First-principles data

[r2SCAN meta-GGA] IrPd₂Sn₄ (R3̄m, no. 166), Ir-193 Mossbauer data: QS(Ir) = -2.91 mm/s, Vzz(Ir) = -18.9 ×10²¹ V/m², quadrupole asymmetry parameter for iridium = 0.00
[r2SCAN meta-GGA] SrIrZnSn2 (P4/nmm), 193Ir Mössbauer spectrum: QS(Ir) = -0.91 mm/s, Vzz(Ir) = -5.87 ×10²¹ V/m², quadrupole asymmetry parameter for iridium = 0.00
[r2SCAN meta-GGA] BaFe2IrO6(O2) (C2/m), 193Ir Mössbauer spectrum: QS(Ir) = -2.37 mm/s, Vzz(Ir) = -14.2 ×10²¹ V/m², quadrupole asymmetry parameter for iridium = 0.72
[r2SCAN meta-GGA] CuAu₄Zn₃ (I4/mmm, no. 139), Au-197 Mossbauer data: QS(Au) = 0.57 mm/s, Vzz(Au) = 5.16 ×10²¹ V/m², quadrupole asymmetry parameter for gold = 0.50
[r2SCAN meta-GGA] CaIrGaSn (Cmc2₁, no. 36), Ir-193 Mossbauer data: QS(Ir) = -1.41 mm/s, Vzz(Ir) = -8.50 ×10²¹ V/m², quadrupole asymmetry parameter for iridium = 0.70
[r2SCAN meta-GGA] CaIrZn (C2/m, no. 12), Ir-193 Mossbauer data: QS(Ir) = -0.58 mm/s, Vzz(Ir) = -3.36 ×10²¹ V/m², quadrupole asymmetry parameter for iridium = 0.84
[r2SCAN meta-GGA] SrAu₂ZnAl (I4̄m2, no. 119), Au-197 Mossbauer data: QS(Au) = 1.01 mm/s, Vzz(Au) = 9.37 ×10²¹ V/m², quadrupole asymmetry parameter for gold = 0.36
[r2SCAN+rVV10] AuIr2Te4 (Fd-3m), 193Ir Mössbauer spectrum: QS(Ir) = -1.57 mm/s, Vzz(Ir) = -10.2 ×10²¹ V/m², quadrupole asymmetry parameter for iridium = 0.00